First-principles data

Na2SnI4 (space group Cmmm) by HSE06 (remark: doubtful: it includes the strain energy of another functional's geometry) => formation energy from the elements -1.10 eV per atom
TiPtNiZn (space group I$\bar{4}$m2) by PBEsol => formation energy from the elements -0.64 eV per atom
ZrTa$_{2}$Al$_{4}$ (space group I4/mmm) by rSCAN => formation energy from the elements -0.43 eV per atom
thortveitite (Sc$_{2}$Si$_{2}$O$_{7}$) (space group C2/m) by LDA (remark: doubtful: it includes the strain energy of another functional's geometry) => formation energy from the elements -3.56 eV per atom
HfPtNi$_{4}$ (space group F$\bar{4}$3m) by MS1 (remark: doubtful: it includes the strain energy of another functional's geometry) => formation energy from the elements -0.53 eV per atom
C$_{4}$H$_{6}$S (space group C2/c) by LAK (remark: doubtful: it includes the strain energy of another functional's geometry) => formation energy from the elements -0.05 eV per atom
YSc2AlN4 (space group Cm) by optB88-vdW (remark: doubtful: it includes the strain energy of another functional's geometry) => formation energy from the elements -2.05 eV per atom
Sc2AgMg (space group Cmcm) by OFR2 (remark: doubtful: it includes the strain energy of another functional's geometry) => formation energy from the elements -0.15 eV per atom
HfNiCuAl (space group P$\bar{3}$m1) by vdW-DF2 (remark: doubtful: it includes the strain energy of another functional's geometry) => formation energy from the elements -0.43 eV per atom
MnRuSe$_{2}$ (space group P$\bar{4}$m2) by rev-vdW-DF2 => formation energy from the elements -0.22 eV per atom
Zr2Ti2S7Se (space group Cm) by MACE-MPA-0 (machine-learned potential) => formation energy from the elements -1.35 eV per atom
InSbSe$_{3}$ (space group P3m1) by LDA (remark: doubtful: it includes the strain energy of another functional's geometry) => formation energy from the elements -0.37 eV per atom
Mg$_{2}$Hg$_{5}$Se$_{2}$Te$_{5}$ (space group R3m) by r²SCAN => formation energy from the elements -0.48 eV per atom
Y$_{3}$TaO$_{7}$ (space group Cmcm) by PBEsol => formation energy from the elements -3.53 eV per atom
Hf$_{2}$TaWCr$_{8}$ (space group P$\bar{4}$m2) by HSE06 => formation energy from the elements 0.68 eV per atom
FeRhNi$_{6}$ (space group Fmmm) by r²SCAN (remark: doubtful: it includes the strain energy of another functional's geometry) => formation energy from the elements -0.04 eV per atom
AsS (space group F$\bar{4}$3m) by r²SCAN (remark: doubtful: it includes the strain energy of another functional's geometry) => formation energy from the elements 0.59 eV per atom; vs measured: AsS (realgar (α), P21/c): formation enthalpy -31.3 kJ/mol (298 K)
Sc$_{3}$As$_{2}$Se (space group P$\bar{3}$m1) by MS-B86bl => formation energy from the elements -1.53 eV per atom
MgTiO$_{3}$ (space group Cmcm) by AM05 (remark: doubtful: it includes the strain energy of another functional's geometry) => formation energy from the elements -2.82 eV per atom; vs measured: MgTiO3 (geikielite, rhombohedral, R-3): formation enthalpy -1573 kJ/mol (298 K)
YRh$_{2}$P$_{2}$ (space group P4/nmm) by SevenNet-l3i5 (machine-learned potential) => formation energy from the elements -1.12 eV per atom
Zn$_{2}$Pb$_{2}$SbPAs$_{2}$ (space group P1) by PET-OMAD-S (machine-learned potential) => formation energy from the elements 0.07 eV per atom
Ti$_{2}$H$_{3}$Br$_{3}$ (space group Amm2) by rev-vdW-DF2 => formation energy from the elements -0.69 eV per atom
In$_{8}$N$_{3}$As$_{4}$Sb (space group P3m1) by r²SCAN => formation energy from the elements -0.01 eV per atom
ScBiO$_{4}$ (space group Cmmm) by PBEsol => formation energy from the elements -2.05 eV per atom